Simulation summary

* AlTiN₂ (#141), iodine interstitial (Iᵢ), I replaces N and the displaced N goes off-lattice (lowest-energy site), neighbours 3 Al/3 Ti/11 N: r2SCAN meta-GGA closest I-Al contact 2.38 Å, closest I-Ti contact 2.42 Å, closest I-N contact 2.84 Å, I–vacancy distance (vacancy on the nearest ideal N site) 0.12 Å